DFT results

ZnSn2Bi [R3m, no. 160], (11-20) surface, 4.4 Å film | LDA (remark: doubtful: it includes the strain energy of another functional's geometry) | surface energy: 0.51 J/m2
Y4Co4Ga [C2/m, no. 12], (0 1 0) surface, 8.0 Å film | PBEsol | surface energy: 1.51 J/m2
ScSeS [P-1, no. 2], (1 1 0) surface, 11.5 Å film | r2SCAN+SOC (remark: doubtful: it includes the strain energy of another functional's geometry) | surface energy: 0.66 J/m2
ordered Cd0.75Zn0.25S0.25Te0.75 [R3m, no. 160], (11-20) surface, 8.8 Å film | MACE-MPA-0 (machine-learned potential) | surface energy: 0.15 J/m2
UAsTe [P4/nmm, no. 129], (1 0 0) surface, 8.1 Å film | PET-OMat-S (machine-learned potential) | surface energy: 0.79 J/m2
Zr2ZnIn [I4/mmm, no. 139], (1 0 0) surface, 4.3 Å film | HSE06 (remark: doubtful: it includes the strain energy of another functional's geometry) | surface energy: 1.53 J/m2
BaAg2BSe4 [I-42m, no. 121], (1 0 0) surface, 10.2 Å film | HSE06 (remark: doubtful: it includes the strain energy of another functional's geometry) | surface energy: 0.36 J/m2
BeCd2O3 [Cmc21, no. 36], (1 1 0) surface, 10.0 Å film | HSE12 (remark: doubtful: it includes the strain energy of another functional's geometry) | surface energy: 1.85 J/m2
alpha-YSF [P4/nmm], (100) surface, 20.5 Å film | PBEsol | surface energy: 0.86 J/m2
YCo4Sn2Ge4 [I-42m, no. 121], (0 0 1) surface, 12.5 Å film | r2SCAN | surface energy: 1.29 J/m2
WIr [P4/mmm, no. 123], (1 1 0) surface, 9.7 Å film | WC (remark: doubtful: it includes the strain energy of another functional's geometry) | surface energy: 3.95 J/m2
Na6AsBi [P-6m2, no. 187], (11-20) surface, 10.5 Å film | PET-MAD-S 1.6 (machine-learned potential) | surface energy: 0.37 J/m2
InAuCuBi [P3m1, no. 156], (11-20) surface, 8.7 Å film | HSE06 (remark: doubtful: it includes the strain energy of another functional's geometry) | surface energy: 0.69 J/m2
PbSnPo2 [R-3m, no. 166], (11-20) surface, 4.6 Å film | HSE06 (remark: doubtful: it includes the strain energy of another functional's geometry) | surface energy: 0.15 J/m2
AuAg5 [P4/mmm], (101) surface, 11.2 Å film | r2SCAN+D3(BJ)+SOC (remark: doubtful: it includes the strain energy of another functional's geometry) | surface energy: 1.45 J/m2
Ba2Pb [Pnma, no. 62], (0 0 1) surface, 21.2 Å film | PET-OMat-S (machine-learned potential) | surface energy: 0.51 J/m2